Formula, Case, Theory, Remark, Zero-point energy correction to the reaction energy from the separated reactants to the product [eV]
otherwise H-covered Si(001)-2×1 with rebonded SB steps, "reaction Ge2H6(g) → GeH3* + GeH3* (dissociative adsorption) at the two atoms of the upper terrace's last dimer (bare Si and bare Si), 4.73 nm² cell", r2SCAN+rVV10, other bonds change too; the product isn't quite the equation's, -0.02